DFT results

1. amorphous InGaZnO4 of low density (5.24 g/cm³), O atom (bonded to 2 In and 1 Ga; 3.81 Å from the defect) at an O vacancy holding one H (charge +1; as H on metal; the missing O was bonded to 1 In, 1 Ga and 1 Zn; nearest metals In at 2.1 Å, Zn at 2.4 Å, Ga at 3.3 Å, In at 3.5 Å and Zn at 3.7 Å): r2SCAN (remark: not checked against measurements; a learned potential made the glass; includes a lasting rearrangement of the glass; without the cell's charged background, about 0.2 eV higher per unit of positive charge; with the core hole its sign may differ) O 1s binding energy shift in the initial-state approximation, relative to the O mean in the pristine film -0.38 eV, initial-state contribution to the O 1s binding energy shift, referenced to the same atom with no defect present 0.05 eV